Simulation summary

At the rev-vdW-DF2 level, germanium difluoride [No. 225] shows an energy per atom referenced to the Pnma structure of 140.8 meV atom⁻¹.

According to PET-OMAD-S (machine-learned potential), palladium monosilicide [No. 140] has an energy per atom referenced to the Pnma structure of 202.0 meV atom⁻¹.

At the SCAN level, barium carbonate [No. 194] (remark: doubtful: it includes the strain energy of another functional's geometry) shows an energy per atom referenced to the Pnma structure of 88.41 meV atom⁻¹.

According to DFT-PBEsol, platinum silicide [No. 186] (remark: doubtful: it includes the strain energy of another functional's geometry) has an energy per atom referenced to the Pnma structure of 382.0 meV atom⁻¹.

According to MACE-MPA-0 (machine-learned potential), orthorhombic perovskite sodium antimonate (Pna2_1 starting structure) has an energy per atom referenced to the Pnma structure of 0.00 meV atom⁻¹.

At the SCAN level, PdGe [F-43m] (remark: doubtful: it includes the strain energy of another functional's geometry) shows an energy per atom referenced to the Pnma structure of 459.6 meV atom⁻¹.

According to DFT (LDA), sodium magnesium fluoride [No. 63] has an energy per atom referenced to the Pnma structure of 19.57 meV atom⁻¹.

According to SCAN, rock-salt SnSe [Fm-3m] (remark: doubtful: it includes the strain energy of another functional's geometry) has an energy per atom referenced to the Pnma structure of 33.36 meV atom⁻¹.

According to rigid-ion Morse (force field), strontium zirconate [No. 127] has an energy per atom referenced to the Pnma structure of 6.22 meV atom⁻¹.

At the rev-vdW-DF2 level, zinc-blende tin monosulfide shows an energy per atom referenced to the Pnma structure of 356.2 meV atom⁻¹.

According to DFT (LDA), barium chloride [No. 164] (remark: doubtful: it includes the strain energy of another functional's geometry) has an energy per atom referenced to the Pnma structure of 172.1 meV atom⁻¹.

According to MACE-MPA-0 (machine-learned potential), AgTe [P63mc] has an energy per atom referenced to the Pnma structure of 113.3 meV atom⁻¹.

According to DFT-r2SCAN, ringwoodite (magnesium orthosilicate) has an energy per atom referenced to the Pnma structure of 48.39 meV atom⁻¹.

At the DFT-r2SCAN level, iridium monosilicide [No. 186] (remark: doubtful: it includes the strain energy of another functional's geometry) shows an energy per atom referenced to the Pnma structure of 567.2 meV atom⁻¹.

At the GFN1-xTB (tight binding) level, rutile titanium dioxide [No. 136] shows an energy per atom referenced to the Pnma structure of -125.0 meV atom⁻¹.

At the PET-MAD-S 1.6 (machine-learned potential) level, titanium monosilicide [No. 221] shows an energy per atom referenced to the Pnma structure of 461.6 meV atom⁻¹.

At the DFT-PBE level, NiSi [P63/mmc] (remark: doubtful: it includes the strain energy of another functional's geometry) shows an energy per atom referenced to the Pnma structure of 480.1 meV atom⁻¹.

According to DFT-r2SCAN, Ni2In-type CaH2 [P63/mmc] has an energy per atom referenced to the Pnma structure of 60.92 meV atom⁻¹.

At the MACE-MPA-0 (machine-learned potential) level, rhombohedral bismuth ferrite (remark: not the ground state) shows an energy per atom referenced to the Pnma structure of -9.34 meV atom⁻¹.

According to DFT-PBE, CaF2 [P42/mnm] has an energy per atom referenced to the Pnma structure of -15.86 meV atom⁻¹.

According to DFT (LDA), barium iodide [No. 164] (remark: doubtful: it includes the strain energy of another functional's geometry) has an energy per atom referenced to the Pnma structure of 114.3 meV atom⁻¹.

At the DFT-PBEsol level, ZrSi [P63/mmc] shows an energy per atom referenced to the Pnma structure of 784.8 meV atom⁻¹.

At the PBE+D3(BJ) level, cesium lead bromide [No. 140] (remark: doubtful: it includes the strain energy of another functional's geometry) shows an energy per atom referenced to the Pnma structure of 14.98 meV atom⁻¹.

At the DFT-PBEsol level, dicalcium silicate [No. 186] shows an energy per atom referenced to the Pnma structure of 235.4 meV atom⁻¹.